{"formula": "LaSi2", "sg": "I41/amd", "case": "0.2 at.% excess La", "xc": "r²SCAN + transition-state theory with r²SCAN vibrations", "remark": "this method missed its lab check on diffusion in compounds; leaves out a mechanism that could be faster; a lower path may exist", "Arrhenius activation energy at 300 °C of the net-transport (not tracer) diffusivity of La (in the basal plane) [eV]": 4.11, "log10 of the net-transport (not tracer) diffusivity of La in cm²/s at 100 °C (in the basal plane)": -54.6, "log10 of the net-transport (not tracer) diffusivity of La in cm²/s at 300 °C (in the basal plane)": -35.2, "log10 of the net-transport (not tracer) diffusivity of La in cm²/s at 400 °C (in the basal plane)": -29.8, "prefactor of the net-transport (not tracer) diffusivity of La (in the basal plane) [cm²/s]": 8, "activation volume of the net-transport (not tracer) diffusivity of La (in the basal plane) [atomic volumes]": 2.59}